When vanadium (V, which isn't a vacancy) on Ga's site in beta-Ga2O3 [C2/m] (charge +1, spin 1/2, on the Ga site with 6 O at a mean 2.00 Å, about Cs symmetry, nucleus: Ga with 4 O at 1.82 to 1.87 Å, 3.32 Å from the atom with the most spin, mean of 2 alike) is calculated with PBEsol on HSE06 geometries, the nuclear quadrupole coupling constant (NQCC) of gallium-69 is 17.0 MHz and the net spin within the atom's Voronoi cell is 0.006 electrons.

We ran r2SCAN on HSE06 geometries on F replacing N next to In replacing Ga in gallium nitride (GaN) (charge +1, spin 1/2, about Cs symmetry, nucleus: Ga with 4 N at 1.93 to 1.99 Å, 5.23 Å from the atom with the most spin) (remark: this charge is never the stable one) and found that its nuclear quadrupole coupling constant (NQCC) of gallium-69 is 13.2 MHz and its net spin within the atom's Voronoi cell is 0.004 electrons.

We ran r2SCAN on HSE06 geometries on C on O's site next to Ga on Al's site in alpha-Al2O3 [R-3c] (charge 0, spin 1, about C1 symmetry, nucleus: Ga with 1 C at 1.90 Å and 5 O at 1.90 to 2.11 Å, part of the defect, 1.9 Å from the atom with the most spin) and found that its nuclear quadrupole coupling constant (NQCC) of gallium-69 is -45.0 MHz and its net spin within the atom's Voronoi cell is 0.020 electrons.